{"formula": "MoO2Br2 adsorbed on silicon-terminated Mo3Si(110) after deposition of 8.9 at./nm² of silicon", "case": "1.35 nm² cell", "xc": "rev-vdW-DF2", "shortest bond from adsorbate Mo to surface Si [Å]": 2.47, "shortest bond from adsorbate Mo to surface Mo [Å]": 3.36, "shortest bond from adsorbate Br to surface Mo [Å]": 2.86, "shortest bond from adsorbate O to surface Si [Å]": 1.65, "longest Mo-Br bond length within the adsorbate [Å]": 2.56, "longest Mo-O bond length within the adsorbate [Å]": 2.33}
{"formula": "Mo((CH3)3CN)2Cl2 adsorbed on Mo(110) precovered with 11.4 Si per nm²", "case": "1.75 nm² cell", "xc": "rev-vdW-DF2", "remark": "the surface itself rearranges; an adsorbed state may be short-lived", "shortest bond from adsorbate Mo to surface Si [Å]": 2.56, "shortest bond from adsorbate N to surface Si [Å]": 1.72, "shortest bond from adsorbate Cl to surface Si [Å]": 2.31, "longest C-C bond length within the adsorbate [Å]": 1.54, "Mo-N bond length within the adsorbate [Å]": 2.00, "longest C-N bond length within the adsorbate [Å]": 1.50}